Calculated properties

| Crystal | Symmetry | System | Functional | Remark | Result |
|---|---|---|---|---|---|
| slab model of the monoclinic HfO2 (-111) surface (P21/c, free-standing, 6 cation layers) | - | bare, doped with 2 La for Hf and 1 O vacancy per 44 Å² cell, dopants in the second cation layer | r2SCAN+rVV10 | not checked against measurements; the k-mesh can miss a band edge | ionization energy of the surface near the dopants 6.01 eV; energy from the valence band maximum to the vacuum level at the far face 6.84 eV; electron affinity (EA) at the face closest to the dopants 2.82 eV; far-side electron affinity 3.65 eV; calculated band gap Eg (counting any surface states) 3.19 eV |
| amorphous gallium-zinc oxide (2:1 Ga:Zn) | - | O atom (bonded to 2 Ga and 1 Zn; to 3 Ga and 1 Zn without the defect; 1.91 Å from the defect) at an O vacancy (charge +2; the missing O was bonded to 1 Ga and 2 Zn; nearest metals Ga at 1.9 Å, Zn at 2.9 Å, Ga at 2.9 Å, Zn at 3.0 Å and Zn at 3.1 Å) | HSE06 on r2SCAN geometries | such values missed their lab check; a learned potential made the glass | oxygen-17 quadrupolar coupling C_Q 4.09 MHz |
| hydrogenated amorphous silicon carbonitride (SiCN:H) with 39% H (modelled as Si36N22C28H54) | - | reaction Si-C + HCl → Si-Cl + H-C of one molecule with one Si-C bond, at one 1.92 Å bond picked for a low transition state, with the attacked Si bonded to 2 N and 2 C, and the leaving C to 1 H and 3 Si at angles of 93°, 102° and 146° to the bond | r2SCAN+rVV10 | the glass is a bond-switching model | ZPVE contribution to the reactant-complex energy (w.r.t. the infinitely separated molecule and glass) 0.03 eV; zero-point contribution to the energy of reaction (referenced to the isolated molecule and pristine glass) 0.18 eV |
| NiAl | Pm-3m | Co dopant on an Al site (Co_{Al}) | PBEsol | - | μ_Co of the defect atom (local, > 0 if aligned with the cell moment) 1.30 μB |